Simulation summary

We ran a mean-field microkinetic model on r2SCAN+rVV10//rev-vdW-DF2 (worse than guessing on published processes) on the thermal ALD cycle WCl5 → purge → SiH4 → purge for WSi2 on Si-terminated WSi2(112) of the tetragonal phase (doses: 10 Pa for 2 s then 100 Pa for 10 s, with 5 s purges) (remark: this model missed its lab check; some by-products' volatility is assumed; saturation is unsure, as dense layers rebuild the surface; no growth of WSi2; that may be false, as this functional puts deposition too far uphill; the amount may depend on the film's assumed reach) and found that its net Si deposition per ALD cycle at 300 °C is -0.0064 atoms/nm² and its net W deposition per ALD cycle at 300 °C is 0.00 atoms/nm².
When thermal AB-cycle ALD of TaSi2 (A = TaF5, B = SiH2I2) on Si-terminated TaSi2(10-12) (doses: 10 Pa for 2 s then 100 Pa for 10 s, with 5 s purges) is calculated with a mean-field microkinetic model on rev-vdW-DF2 (worse than guessing on published processes) (remark: this model missed its lab check; some by-products' volatility is assumed; no growth of TaSi2; that may be false, as this functional puts deposition too far uphill), the net Si deposition per ALD cycle at 100 °C is 0.0068 atoms/nm² and the net Ta deposition per ALD cycle at 100 °C is 0.00 atoms/nm².
When thermal ALD of TiSi2 on Si-terminated C49-TiSi2(021) (axes a < c < b) from TiBr4, then SiH2Cl2 (doses: 10 Pa for 2 s then 100 Pa for 10 s, with 5 s purges) is calculated with a mean-field microkinetic model on rev-vdW-DF2 (worse than guessing on published processes) (remark: this model missed its lab check; no growth of TiSi2, with solid TiCl3 favoured; that may be false, as this functional puts deposition too far uphill; not yet steady), the net Si deposition per ALD cycle at 100 °C is 0.00 atoms/nm² and the net Ti deposition per ALD cycle at 100 °C is 0.00 atoms/nm².
When thermal ALD of TiSi on Si-terminated TiSi(210) (axes b < c < a) from TiCl4, then Si2H6 (doses: 10 Pa for 2 s then 100 Pa for 10 s, with 5 s purges) is calculated with a mean-field microkinetic model on rev-vdW-DF2 (worse than guessing on published processes) (remark: this model missed its lab check; some by-products' volatility is assumed; no growth of TiSi; that may be false, as this functional puts deposition too far uphill), the net Si deposition per ALD cycle at 400 °C is 0.16 atoms/nm² and the net Ti deposition per ALD cycle at 400 °C is 0.080 atoms/nm².